Computed values

With r2SCAN on HSE06 geometries, we obtain for Cd_Ga-Si_Ga in GaN (charge +1, spin 1/2, about C1 symmetry, nucleus: Ga with 4 N at 1.93 to 1.95 Å, 1.95 Å from the atom with the most spin, the lower in isotropic coupling's size of 2 such) a quadrupole coupling eQVzz/h of ⁶⁹Ga of 12.0 MHz and a net spin on the atom (in its Voronoi cell) of -0.005 electrons.
With DD-PBE0 on HSE06 geometries, we obtain for S_O in beta-Ga2O3 (charge +1, spin 1/2, on the O site with 3 Ga at a mean 1.91 Å, about C1 symmetry, nucleus: Ga with 5 O at 1.92 to 2.12 Å and 1 S at 2.32 Å, 2.32 Å from the atom with the most spin) (remark: this charge is never the stable one; the sign means little, as η is near 1) a quadrupole coupling eQVzz/h of ⁶⁹Ga of 8.82 MHz.